Calculated properties

Calculations on the (110) 180° domain wall in tetragonal KNbO3 (at -1% biaxial strain perpendicular to the polar axis) with r²SCAN+rVV10 (remark: not checked against measurements; the path didn't fully converge) yield a Peierls barrier of the domain wall per unit area of 62.1 mJ/m².

With HSE06 on r²SCAN+rVV10 geometries, we obtain for the (110) 180° domain wall in tetragonal BaTiO3 (with a and b clamped to SrTiO3) (remark: not checked against measurements; may not be converged with the cell's length) a Peierls barrier of the domain wall per unit area of 73.5 mJ/m².

Calculations on the 180° DW on (10-10) in wurtzite-type ZnO (zigzag inversion domain wall, IDB* model) with PBEsol (remark: not checked against measurements; the path didn't fully converge; the true top may be higher) yield a Peierls barrier of the domain wall per unit area of 230.3 mJ/m².

With HSE06 on r²SCAN+rVV10 geometries, we obtain for the 180° DW on (010) in o-HfO2 (Pca21) (polar layers offset by ½ cell, tetragonal pattern unchanged, biaxial strain +1% in the plane normal to the polar axis) (remark: not checked against measurements; no true barrier, as the top lies below an end in this method) a wall-migration barrier for the entire wall advancing one step, each O staying in its own cation tetrahedron of -2.7 mJ/m².

With LDA on r²SCAN+rVV10 geometries, we obtain for the 180° DW on (10-10) in wurtzite-type BN (zigzag inversion domain wall, IDB* model) (remark: not checked against measurements; the path didn't fully converge) a Peierls barrier of the domain wall per unit area of 1662.1 mJ/m².

With LDA on r²SCAN+rVV10 geometries, we obtain for the 180° domain wall on (100) in tetragonal PbTiO3 (held at its room-temperature lattice) (remark: not checked against measurements; may not be converged with the cell's length) a Peierls barrier of the domain wall per unit area of 106.6 mJ/m².